{"compound": "surface reaction SiCl₂F* → SiCl₂* + F* on the Si-terminated IrSi(011) surface (axes b < a < c)", "method": "optB88-vdW//rev-vdW-DF2", "remark": "not checked against measurements", "ΔE of reaction with adsorbates at infinite separation [eV]": -0.50}
{"compound": "aqueous reaction between HF and Ge(OH)₃-Cl that breaks the Ge–Cl bond", "system": "3 further explicit waters, etchant at 1 mol/L, associative path", "method": "ωB97M-V/SMD//B3LYP-D4", "remark": "this method missed its lab check; in ωB97M-V/SMD it lies below a neighboring minimum, so is no barrier from that side", "relative Gibbs energy of TS3 (Ge-Cl scission and H transfer, 25 °C, separated reactants = 0) [kJ mol⁻¹]": 17.2}
{"compound": "single W adatom on a 1-ML pseudomorphic Mo overlayer on Ru(0001)", "method": "transition-state theory on r2SCAN+rVV10", "remark": "not checked against measurements; the added element's arrangement is assumed", "single-path hopping rate in the most favourable direction at 25 °C [s⁻¹]": 3.3e+07, "single-path hopping rate in the most favourable direction at 100 °C [s⁻¹]": 3.1e+08, "single-path hopping rate in the most favourable direction at 250 °C [s⁻¹]": 3.9e+09, "single-path hopping rate in the most favourable direction at 400 °C [s⁻¹]": 1.6e+10}
{"compound": "isolated neutral S–Ti diatomic system", "system": "lowest electronic state found, relative to the separate atoms", "method": "scalar-relativistic Hartree-Fock", "remark": "not checked against measurements", "interatomic potential energy U(r) at r = 0.45 Å [eV]": 1046.7, "interatomic potential energy U(r) at r = 0.5 Å [eV]": 787.1, "interatomic potential energy U(r) at r = 0.6 Å [eV]": 473.0, "interatomic potential energy U(r) at r = 0.7 Å [eV]": 304.2, "interatomic potential energy U(r) at r = 0.8 Å [eV]": 191.8, "interatomic potential energy U(r) at r = 0.9 Å [eV]": 119.0}
{"compound": "ethylenediamine-promoted aqueous Si-Si hydrolysis in Si(SiH₃)(OH)₂-SiH₃ (Si cluster model)", "system": "3 further explicit waters, etchant at 1 mol/L, an alternative to the lowest path found, associative path", "method": "ωB97M-V/C-PCM//B3LYP-D4", "remark": "this method missed its lab check", "Gibbs free energy of activation ΔG‡ at 25 °C for the greatest climb from the reactants or any previously reached minimum [kJ mol⁻¹]": 64.5}
{"compound": "tetragonal BaTiO3", "space_group": "P4mm", "system": "As on O's site, on the 1b site with 2 Ti neighbours at a mean 2.05 Å", "method": "HSE06 hybrid DFT", "remark": "the perfect host is probably unstable at 0 K", "d_NN(As–O) at q = +5 [angstrom]": 1.74, "displacement of As from the lattice site in charge state +5 [angstrom]": 0.68, "d_NN(As–O) at q = +3 [angstrom]": 1.81, "displacement of As from the lattice site in charge state +3 [angstrom]": 0.95, "d_NN(As–O) at q = +1 [angstrom]": 1.92, "displacement of As from the lattice site in charge state +1 [angstrom]": 0.15}
{"compound": "H₂O₂(ads) on clean Ir(111)", "system": "coverage 0.98 per nm², intact", "method": "vdW-DF2", "remark": "at best metastable, as a reacted form is lower in r2SCAN+rVV10", "shortest O-Ir bond length between adsorbate and surface [angstrom]": 2.33}
{"compound": "the Ni adatom on Ni/Si-terminated fluorite NiSi2(110)", "system": "ideal cut", "method": "GGA-PBEsol", "remark": "the same calculation in r2SCAN missed its lab check on pure metals' adatoms; a lower path may exist; this ideal face wouldn't be stable in equilibrium", "energy barrier to migration at right angles to [1̄10] [eV]": 1.62}
{"compound": "BaTiO₃(001) thin-film capacitor (polar tetragonal P4mm phase) with Ir-terminated IrAl(001) electrodes at zero bias (short circuit)", "system": "17 cation planes thick, ending in TiO2, CsCl-type IrAl strained to fit the film, abrupt single-domain model", "method": "LDA on r2SCAN+rVV10 geometries", "remark": "the same calculation in r2SCAN+rVV10 missed its lab check; the electrode is strained by up to 6.2%; carriers spilled into the film in r2SCAN+rVV10, so barriers and fields reflect a pinned band edge, not the interface; includes any change in the interface's bonding", "Δφ_Bn on switching P from pointing toward the electrode to pointing away from it [eV]": 0.42}
{"compound": "hcp zinc metal", "method": "TASK", "remark": "not checked against measurements", "ρλ along the a axis at constant λ [×10⁻¹⁶ Ω m²]": 10.7, "(ρ₀λ)_c, constant mean free path [×10⁻¹⁶ Ω m²]": 8.08, "product of bulk resistivity and electron mean free path, averaged over current directions, with constant mean free path [×10⁻¹⁶ Ω m²]": 9.65}
{"compound": "chlorine-on-oxygen substitutional defect in Ga₂O₃ (amorphous)", "system": "charge -1, as a chloride ion, with two electrons trapped near it, with Cl bonded to Ga at 2.24 Å, Ga at 2.34 Å", "method": "r2SCAN meta-GGA", "remark": "a learned potential made the glass", "ω_max of the defect (harmonic, host fixed) [1/cm]": 328, "net atomic charge of that Cl from Bader analysis [e]": -0.65}
{"compound": "second transition state in the aqueous cleavage of the Ge-N bond of Ge(OH)3-NHGeH3 (a cluster model of germanium oxynitride) by HF2⁻", "system": "3 further explicit waters, etchant at 1 mol/L, associative path; at this point: Ge-F forms", "method": "B3LYP-D4/C-PCM", "d(Ge–N) for the bond to the leaving group [angstrom]": 2.024, "imaginary frequency magnitude [1/cm]": 112, "interatomic distance r(Ge-F) for the developing bond [angstrom]": 2.482, "angle between the forming bond and the leaving-group bond [deg]": 84}